{"compound": "Mg8Bi", "space_group": "I4/mmm", "system": "(100) surface, 9.7 Å film", "method": "DFT-HSE06", "work function [eV]": 3.53}
{"compound": "silver tin antimonide (AgSn4Sb5)", "space_group": "I4/mmm, tetragonal", "method": "DFT-r2SCAN", "density of states within about 0.2 eV of the Fermi energy [states/eV per atom]": 0.491}
{"compound": "bismuth sulfide (Bi3S4)", "space_group": "R-3m, rhombohedral", "method": "rVV10", "density of states within about 0.2 eV of the Fermi energy [states/eV per atom]": 0.360, "elastic tensor component C11 [GPa]": 57.84, "elastic tensor component C12 [GPa]": 62.41, "elastic tensor component C13 [GPa]": 28.34, "elastic tensor component C33 [GPa]": 39.51, "elastic tensor component C44 [GPa]": 18.77}
{"compound": "dihafnium nitride", "space_group": "P-3m1, trigonal", "system": "(11-20) surface, film 14.4 angstroms in thickness", "method": "r2SCAN+SOC", "work function [eV]": 3.15}